First-principles data

## CsCd$_{4}$P$_{3}$ (P4/mmm), neutral cadmium self-interstitial, 32-atom supercell, referenced to the pure elements
hybrid DFT (HSE06) results
remark: doubtful: it includes the strain energy of another functional's geometry
defect formation energy: 2.61 eV

## Hf$_{4}$FePt (P4/mcc)
DFT (PBEsol) results
volume: 18.5 Å³ per atom